First-principles data

Calculations on Ca1 Te1 [F-43m] with DFT-r2SCAN yield a crystal density of 3.14 g cm⁻³ and an atomization energy per atom of 3.82 eV/atom. When Ca1 Te1 (B1, Fm-3m) is measured, the density is 4.33 g/cm³. When Ca1 Te1 (Fm-3m) is measured, the cohesive energy is 662 kJ/mol (heats of formation). With DFT-PBE, we obtain for K1 Sb1 Sr1 [P63/mmc] a crystal density of 3.83 g cm⁻³, a decomposition energy (negative if stable) of -23 meV per atom and an atomization energy per atom of 2.51 eV/atom. With DFT-PBE, we obtain for Ga1 O6 Sr2 Ta1 [I4/m] a crystal density of 6.87 g cm⁻³, a decomposition energy (negative if stable) of 1 meV per atom and an atomization energy per atom of 6.02 eV/atom. Calculations on Hf1 Mo1 Sb4 [Cm] with DFT-r2SCAN yield a crystal density of 9.12 g cm⁻³, a decomposition energy (negative if stable) of -5 meV per atom, an atomization energy per atom of 3.93 eV/atom and an electronic density of states at the Fermi level N(EF) of 0.07 per eV per atom. Calculations on B2 LiF with DFT-r2SCAN yield a crystal density of 2.70 g cm⁻³, a decomposition energy (negative if stable) of 311 meV per atom and an atomization energy per atom of 4.09 eV/atom. Experimentally, LiF (Fm-3m) has a density of 2.639 g/cm³ (single crystal, 298 K) and a cohesive energy of 850 kJ/mol. Calculations on Li10 O7 Zn2 [I-4m2] with DFT-r2SCAN yield a crystal density of 3.11 g cm⁻³, a decomposition energy (negative if stable) of 35 meV per atom and an atomization energy per atom of 3.93 eV/atom. With DFT-PBE, we obtain for CuAl2-type Zr2Ni a crystal density of 7.23 g cm⁻³, a decomposition energy (negative if stable) of -14 meV per atom, an atomization energy per atom of 6.05 eV/atom and an electronic density of states at the Fermi level N(EF) of 1.11 per eV per atom. Measurements on it find a density of 7.234 g/cm³ (single crystal, 293 K). Calculations on O9 Ra3 Sm4 [R32] with DFT-r2SCAN yield a crystal density of 7.88 g cm⁻³ and a decomposition energy (negative if stable) of 11 meV per atom.